At the r2SCAN level, Sc2MgN (space group R-3m) shows a net magnetic moment μ of 0.0 μB per atom. According to r2SCAN, CuBeGaSe3 (space group C222_1) has a net magnetic moment μ of 0.0 μB per atom. According to r²SCAN+rVV10, MgCd2Se3 (space group Imm2) has a net magnetic moment μ of 0.0 μB per atom. At the r2SCAN level, YZrRu2 (space group P4/mmm) shows a net magnetic moment μ of 0.0 μB per atom. At the HSE06 level, Ca2La2O5 (space group Cmce) shows a net magnetic moment μ of 0.0 μB per atom. At the r2SCAN level, HfMoO4 (space group Cmmm) shows a net magnetic moment μ of 0.3 μB per atom. According to r2SCAN, Cu5Au4Ga (space group P-1) has a net magnetic moment μ of 0.0 μB per atom. According to r2SCAN, Sc6Ru5 (space group Immm) has a net magnetic moment μ of 0.0 μB per atom.